Calculated properties

[LAK on r2SCAN geometries] non-crystalline InGaZnO4, Ga atom (neighbours O at 1.83, 1.87, 1.88 and 1.88 Å; nearest metal Ga at 2.92 Å; 4.43 Å from the defect) at an O vacancy (charge +1; the missing O was bonded to 2 In and 1 Zn; nearest metals In at 1.9 Å, In at 1.9 Å, Zn at 2.9 Å, Zn at 3.4 Å and Ga at 3.6 Å) (remark: a learned potential made the glass; this form is never the stable one in HSE06): net s spin on the atom (in its PAW sphere) = 0.001 electrons, net p spin on the atom (in its PAW sphere) = 0.002 electrons, net d spin on the atom (in its PAW sphere) = 0.002 electrons